According to ωB97M-V with measured sublimation enthalpies and rev-vdW-DF2's formation energy of the solid, the reaction Rh(CH2CHCH2)3(g) + AlCl3(g) + 3 H2(g) → RhAl(s) + 3 CH3CHCH2(g) + 3 HCl(g) (remark: this method missed its lab check) has a reaction enthalpy at 298 K of -1.53 eV.

At the HSE06 ΔSCF on r2SCAN geometries level, the As–Ge complex (AsSi–GeSi) in α-quartz silica (charge +1, atom: Ge with 4 O at 1.72 to 1.80 Å, part of the defect) (remark: such values missed their lab check) shows a core-level Ge 2p binding-energy shift (relative to Ge on Si's site at charge 0) of 1.18 eV.

At the HSE06 on r2SCAN geometries level, an O atom (bonded to 1 Ga and 2 Zn; 2.67 Å from the defect) at interstitial H (charge -1; as H on metal; nearest metals Ga at 1.6 Å, Zn at 2.0 Å, Zn at 2.1 Å, Zn at 3.2 Å and Zn at 3.3 Å) in amorphous In-Ga-Zn-O (In:Ga:Zn = 1:3:6) (remark: such values missed their lab check; a learned potential made the glass; usually not the lowest form at this charge; the sign means little, as η is near 1) shows a quadrupole coupling C_Q of ¹⁷O of -4.83 MHz.

At the HSE06-D3(BJ)//r2SCAN+rVV10 level, the reaction SiH3CH3(g) → SiH3* + CH3* (dissociative adsorption) at two neighbouring top atoms (bare Si and bare Si) on otherwise H-saturated Si(111) (1.15 nm² slab cell) (remark: r2SCAN+rVV10 missed its lab check on barriers) shows an activation barrier (from the adsorbed state) of 0.90 eV, a transition-state energy (relative to the separated reactants) of 0.48 eV, a reverse barrier of 3.19 eV and an overall barrier (largest rise from any state to a later one) of 0.90 eV.

At the HSE06 (partly with r2SCAN force constants) + T-matrix and Boltzmann transport level, a substitutional Nb impurity at the In site (NbIn) in indium gallium zinc oxide (#160) (ordered host, 1×10²⁰ defects per cm³ in charge state +2, excluding free-carrier scattering) (remark: the same calculation in r2SCAN missed its lab check on dopants that give free carriers; the defect's scattering is probably a little low; the change in the bonds probably reaches beyond the atoms calculated; the real, disordered material conducts heat much less well) shows a mean phonon-defect scattering rate (0.5 THz) of 0.024 ns⁻¹, a mean phonon-defect scattering rate (1 THz) of 0.32 ns⁻¹, a mean phonon-defect scattering rate (1.5 THz) of 2.3 ns⁻¹, a mean phonon-defect scattering rate (2 THz) of 62 ns⁻¹, a mean phonon-defect scattering rate (3 THz) of 69 ns⁻¹ and a mean phonon-defect scattering rate (4 THz) of 83 ns⁻¹.

According to DD-RSH-CAM, Bi on S's site in 2H-MoS2 (P63/mmc) has a distance from the Bi atom to its nearest neighbour, Mo (charge 0) of 2.82 Å and a displacement of the Bi atom from the lattice site (charge 0) of 0.51 Å.

According to PBE0-D3(BJ)/SMD//B3LYP-D4, the aqueous cleavage of the Si-Si bond of SiH(SiH3)2-SiH3 (a cluster model of silicon) by OH⁻ with N(CH3)4⁺ (3 further explicit waters, etchant at 1 mol/L, its parts already together, associative path) (remark: this method missed its lab check; in ωB97M-V/SMD it lies below a neighboring minimum, so is no barrier from that side) has a Gibbs energy of the third transition state relative to the separated reactants (H transfer, 25 °C) of 42.6 kJ/mol.

At the r2SCAN+rVV10 with HSE06 band edges level, a substitutional Zr impurity at the Cd site (ZrCd) in hexagonal cadmium sulfide (remark: a further charge may be stable) shows a highest stable charge of 2 e and a lowest stable charge of 0.00 e.

At the ωB97X-D3(BJ) level, the prereaction complex for MoO2Br2(g) + Si(CH3)(OSiH3)3(g) → MoO2(CH3)Br(g) + SiBr(OSiH3)3(g) (singlet; second reactant: a molecular model of a methyl; surface modeled: a low-k organosilicate) shows a Mo-Br distance (bond that the reaction breaks) of 2.43 Å, a Mo-Br Mayer bond order (bond that the reaction breaks) of 1.01, a Si-C distance (bond that the reaction breaks) of 1.84 Å, a Si-C Mayer bond order (bond that the reaction breaks) of 1.26, a Mo-C distance (bond that the reaction forms) of 4.04 Å and a Mo-C Mayer bond order (bond that the reaction forms) of 0.00.

At the TASK on r2SCAN+rVV10 geometries level, a shorted capacitor of polar (Pca21) Hf0.5Zr0.5O2 (001) between C-ended TiC(111) electrodes (8 cation planes thick, ordered alloy, rock-salt TiC strained to fit the film, single domain, polarization counted from cubic fluorite) (remark: the same calculation in HSE06 missed its lab check; an electrode reconstructed; an interface reacted) shows an electron barrier (interface that the polarization points away from) of 2.39 eV, an electron barrier (interface that the polarization points toward) of 2.62 eV, a hole barrier (interface that the polarization points away from) of 3.00 eV and a hole barrier (interface that the polarization points toward) of 2.77 eV.

According to ωB97X-D3(BJ), gaseous NbF5(OH2) (name: aquapentafluoroniobium) has a largest F-Nb-O angle of 178 degrees.

According to LDA, Pca2₁ HfO2 with 6.25% In on cation sites, compensated by vacancies on 1.56% of O sites (mechanically free, single Hf30In2O63 SQS, monodomain, long axis as 1, polarization as 3, sign of P taken from the fluorite reference) (remark: not checked against measurements) has an elastic constant C11 of 409 GPa, an elastic constant C22 of 405 GPa, an elastic constant C33 of 403 GPa, an elastic constant C23 of 141 GPa, an elastic constant C13 of 135 GPa and an elastic constant C12 of 168 GPa.

According to scalar-relativistic r2SCAN, the isolated neutral F–Mn diatomic system (lowest-lying state found, unrestricted orbitals) has an expectation value of S² (0.4 Å apart) of 6.00, an expectation value of S² (0.45 Å apart) of 0.00, an expectation value of S² (0.5 Å apart) of 0.00, an expectation value of S² (0.6 Å apart) of 2.00, an expectation value of S² (0.7 Å apart) of 2.00 and an expectation value of S² (0.8 Å apart) of 0.00.

At the optB88-vdW//rev-vdW-DF2 level, H transfer from adsorbed CH3OH to adsorbed acac, giving Hacac* + CH3O*, on Ru(0001) (Hacac: acetylacetone (enol), acac: acetylacetonate) (remark: the same calculation in rev-vdW-DF2 missed its lab check) shows an activation barrier from the separately adsorbed reactants of 0.13 eV.

At the r2SCAN+rVV10 level, initially bare TiN(100), after replacing 5.6 N per nm² by 2 O each (0.71 nm² cell) (remark: a rebuilt layer, which a real surface needn't reach) shows a number of broken back bonds in the cell of 1.

At the LAK level, B2 LuMg (relaxed using the r2SCAN functional) shows a product ρλ of resistivity and mean free path (constant mean free path) of 11.5 ×10⁻¹⁶ Ω m².